DFT results

According to DFT (r2SCAN), a carbon-on-calcium substitution (CCa) in fluorite CaF₂ (remark: this charge state isn't settled) has a distance between C and its nearest neighbor F in the +2 charge state of 1.31 angstrom, an off-centre displacement of the C atom at charge +2 of 0.76 angstrom, a distance between C and its nearest neighbor F in the 0 charge state of 1.31 angstrom, an off-centre displacement of the C atom at charge 0 of 1.22 angstrom, a distance between C and its nearest neighbor F in the -1 charge state of 1.31 angstrom and an off-centre displacement of the C atom at charge -1 of 1.47 angstrom. At the DD-RSH-CAM level, a carbon interstitial (Cᵢ) in rutile MgF₂ [P4₂/mnm] shows a distance between C and its nearest neighbor F in the +4 charge state of 1.28 angstrom, a distance between C and its nearest neighbor F in the +2 charge state of 1.36 angstrom, a distance between C and its nearest neighbor F in the 0 charge state of 1.31 angstrom, a distance between C and its nearest neighbor F in the -1 charge state of 1.48 angstrom and a distance between C and its nearest neighbor Mg in the -4 charge state of 2.03 angstrom.